DFT results

Calculations on an O atom (bonded to 1 Ga and 3 Zn at 1.86 to 2.05 Å) in amorphous InGaZnO4 of low density (4.75 g/cm³) (defect-free, quenched sample 2) with LAK on r²SCAN geometries (remark: such values missed their lab check; a learned potential made the glass) yield a ¹⁷O QCC (C_Q) of 1.55 MHz.